[r²SCAN+rVV10] NH2/H-terminated GaN(10-10) (one NH2 on each surface Ga, one H on each surface N), band of the rock of CH3 bonded to Si (mixed with the antisymmetric Si-C stretch of CH3 bonded to Si; the 2nd highest in wavenumber of 3 such; 2 modes per cell) at the reacting site after the step N-H* + SiMe3(NMe2) → N-SiMe3* + HNMe2, 1.0 nm² cell (remark: the product may have lower forms): participation of the named motion in the band = 65 %
[G0W0@ωB97X-D3(BJ)//ωB97X-D3(BJ)] gaseous Cu(nacnac)(PH3), name: (N,N'-dimethyl-2,4-pentanediiminato)(phosphine)copper (remark: not checked against measurements): binding energy of occupied level 1, counted from the highest, with levels of like energy grouped = 6.5 eV, binding energy of occupied level 2, counted from the highest, with levels of like energy grouped = 7.1 eV, binding energy of occupied level 3, counted from the highest, with levels of like energy grouped = 8.0 eV, binding energy of occupied level 4, counted from the highest, with levels of like energy grouped = 8.4 eV, binding energy of occupied level 5, counted from the highest, with levels of like energy grouped = 8.5 eV, binding energy of occupied level 6, counted from the highest, with levels of like energy grouped = 8.8 eV
[r²SCAN+rVV10] single chromium adatom at an A-type step, with its square microfacet, on Ag(111): nearest-neighbor Ag distance at the step foot = 2.74 Å, AIM atomic charge at the step's foot = 0.56 e, unsigned Hirshfeld atomic spin moment at the foot of the step = 4.56 μ_B
[r²SCAN+rVV10] clean GaAs(110), reaction AsH3(g) → AsH2* + H* (dissociative adsorption; AsH2 goes to the Ga atom and H to the Bi atom) at two bonded surface atoms (bare Ga and bare Bi), 1.35 nm² cell (remark: this method missed its lab check on barriers): ΔE‡ (from the adsorbed state) = 1.05 eV, ΔE‡ measured from the infinitely separated reactants = 0.40 eV, reverse barrier height Eb,rev = 0.50 eV
[r²SCAN on r²SCAN+rVV10 geometries] HfS2 (P-3m1) with Ta on 11.1% of the Hf sites (1.7×10²¹ cm⁻³), bulk layered crystal, periodic array of neutral dopants, at the undoped r2SCAN+rVV10 lattice, no spin-orbit coupling (remark: the same calculation in HSE06 missed its lab check): calculated change in Eg on adding as many electrons to the undoped host in jellium = 0.029 eV, electron optical mass in the jellium-doped pure host at equal carrier density = 0.720 m0, unscreened ħω_p (undoped host, same electron count, jellium background) = 1.78 eV
[r²SCAN+rVV10//rev-vdW-DF2] dissociation of adsorbed RhCl3 into adsorbed RhCl2 and adsorbed Cl on the Si-terminated (011) surface of MnP-type RhSi (b < a < c setting) precovered with 20.2 Rh per nm², 1.58 nm² cell (remark: the same calculation in rev-vdW-DF2 missed its lab check on clean surfaces' barriers; the saddle is mainly another motion than the bond's breaking; the clean surface's value is doubtful): TS energy shift, covered minus clean surface, gas-referenced = -2.06 eV
[r²SCAN+rVV10 on rescaled r²SCAN geometries] zirconium disilicide (ZrSi2) [Cmcm], sulfur trapped by the zirconium vacancy (remark: not checked against measurements): log10 of the vacancy concentration per host atom required to trap 50% of the S at 100 °C = -33.6, log10 of the vacancy concentration per host atom required to trap 50% of the S at 400 °C = -18.9, log10 of the vacancy concentration per host atom required to trap 50% of the S at 800 °C = -12.0
[transition-state theory with Eckart tunneling on r²SCAN-D4//ωB97X-D3(BJ)] the gas-phase ligand exchange Mo(N(CH3)2)4 + SiH2I2 → Mo(N(CH3)2)3I + SiH2IN(CH3)2 (remark: not checked against measurements; part of the path wasn't followed, so the barrier may be higher; one step's saddle wasn't found in DFT; overstated, as the saddle lies below the reactants): decadic logarithm of the reaction rate constant in cm³ per molecule per second at 100 °C in the high-pressure limit = -21.3, decadic logarithm of the reaction rate constant in cm³ per molecule per second at 200 °C in the high-pressure limit = -20.4, decadic logarithm of the reaction rate constant in cm³ per molecule per second at 300 °C in the high-pressure limit = -19.8, decadic logarithm of the reaction rate constant in cm³ per molecule per second at 400 °C in the high-pressure limit = -19.3
[rev-vdW-DF2] β-Si3N4(10-10) with 4.5 NH2 and 4.5 NH per nm², band of the wag of NH2 bonded to Hf and Si (mixed with the twist of NH2 bonded to Hf and Si; one mode per cell) at the reacting site after the step N-H* + HfCl4 → N-HfCl3* + HCl, 1.3 nm² cell (remark: not checked against measurements; the product may have lower forms): IIR per cell (E ⊥ surface) = 28 km/mol
[DFT-r2SCAN] heavily doped BP (F-43m) with 1.56% substitution of B by Cd ([Cd] = 6.7×10²⁰ cm⁻³), periodic array of neutral dopants, at the undoped r2SCAN lattice, no spin-orbit coupling (remark: not checked against measurements; its carriers are neither clearly free nor bound; the valence band edge is ill-defined): calculated centre of gravity of the impurity band in the band gap above the top of the valence band = 0.17 eV, calculated lowest energy of the dopant-induced band in the gap, referenced to the top of the valence band = -0.02 eV, calculated in-gap impurity band top (VBM = 0) = 0.40 eV, occupied fraction of the impurity-derived gap states = 76 %, Cd-projected weight of the in-gap impurity band = 13 %, weight on the first coordination shell of Cd of the impurity band (IB) within the bandgap = 28 %
[PBEsol at r²SCAN's lattice] zirconium orthosilicate (ZrSiO4) [I4_1/amd], P on the Si site adjacent to H in an interstitial position, charge -2, C1 symmetry (remark: the structure may be metastable in r2SCAN): H–P bond length at the defect = 1.414 Å
[PBEsol on r²SCAN+rVV10 geometries] a vacancy of O at the 180° domain wall on (010) in polar orthorhombic (Pca21) HfO2, with the tetragonal pattern kept and the polar layers in register, at -2% biaxial strain across the polar axis, charge +2, defect at (0.25, 0.75, 0.25) of the non-polar parent's cell, 3-fold O site, one defect per 52 Å² of wall, wall moving with oxygen staying in its cation tetrahedron (remark: not checked against measurements): ΔE‡ for motion of the undefected domain wall, same area of wall = 0.131 eV
[r²SCAN+rVV10 on rev-vdW-DF2 geometries] bare (111)-oriented nickel surface, ordered monolayer of the amine C18H39N (R-NH2 → RNH2*, R = octadecyl), 4.81 molecules per nm², 1 per cell (remark: this kind of calculation missed its lab check; such changes were mostly too negative): work function shift ΔΦ on coating = -3.05 eV
[DFT-PBEsol] α-cristobalite SiO2(101) with 4.9 single silanols per nm², band of the Si-O stretch of OH bonded to Si (mixed with the bend of OH bonded to Si; motion of the slab's own bonds; 5 modes per cell) at the reacting site before the step O-H* + HfCp(NMe2)3 → O-Hf(NMe2)3* + CpH, 1.6 nm² cell (remark: not checked against measurements): IIR per cell (E ⊥ surface) = 300 km/mol
[BEEF-vdW on rescaled rev-vdW-DF2 geometries] subsurface F_i in CuAl2(001) (θ phase, Al termination), 1.4 F atoms/nm², most stable site up to 2.15 Å deep (remark: the same calculation in rev-vdW-DF2 missed its lab check on pure metals): E_abs of F (gas ref. HF − 0.5 H2, exothermic negative) = -0.18 eV
[r²SCAN+rVV10//rev-vdW-DF2] reaction NiCp(NO)* → Ni(Cp)* + NO* on Ni/Si-terminated NiSi(111) precovered with 1.9 (Cp) per nm², 1.54 nm² cell (remark: the same calculation in rev-vdW-DF2 missed its lab check on clean surfaces' barriers): ETS − EIS, with the adsorbed reactant as initial state = 0.30 eV, transition-state energy relative to the gas-phase reactant = -2.70 eV